Calculated properties

formula; case; theory; remark; effective formation energy E_f,eff at T = 300 °C, referenced to the stoichiometric bulk [eV]
rhodium monovacancy on the mixed rhodium–silicon termination of MnP-type RhSi(101); top atoms shifted to the lowest form found in the cut's own cell; RPBE; not checked against measurements; 1.03